Au₅Ag [No. 123]; DFT-PBEsol; softest optical mode frequency at q = 0 (negative if unstable): 39.13 cm-1
SnSi₂Ge₃ [No. 119], -1% uniaxial strain parallel to [001]; hybrid DFT (HSE06); calculated direct band gap: 0.753 eV
TaRhNi4 [F-43m], -1.5% biaxial strain in the (001) plane; SevenNet-0 (machine-learned potential); mean atomic volume: 12.1 Å³/atom
KTlHfF₆ [No. 149]; vdW-DF3-opt2; calculated direct band gap: 4.933 eV